Computed values

Q: What does r2SCAN+rVV10 shifted to the HSE06 gap give for Li1 Np1 S4 Y1 (Imma)?
A: The computed E_onset − E_g is 0.32 eV, the direct absorption onset at α = 10 μm⁻¹ is 3.84 eV, the direct contribution to the absorption coefficient at 589 nm is 0.00 per μm and the ideal PCE at 0.5 μm absorber thickness (direct transitions only) is 6.0 %.

Q: What does r2SCAN shifted to the HSE06 gap give for CuScSn2S5 (Cmc21)?
A: The computed E_onset − E_g is 0.35 eV, the direct absorption onset at α = 10 μm⁻¹ is 1.79 eV, the direct contribution to the absorption coefficient at 589 nm is 19 per μm and the ideal PCE at 0.5 μm absorber thickness (direct transitions only) is 23.8 %.